Task: estimate the rev-vdW-DF2 result for W3MoO12 (I4mm, tetragonal) (uniaxial strain ε = +0.8% along [001]) (remark: doubtful).
Answer: harmonic mean of the directional hole effective masses 1.595 m_0

Task: estimate the EAM (force field) result for Fe2Co3Ni3 (P4mm, tetragonal).
Answer: G_Hill 60.43 GPa, Hill-averaged Young's modulus 161.1 GPa, elastic tensor component C11 193.8 GPa, elastic tensor component C12 143.9 GPa, elastic tensor component C13 143.4 GPa and elastic tensor component C33 193.1 GPa